BiTlF6 [Fm-3m] by HSE06 => average electron effective mass 0.42 m_e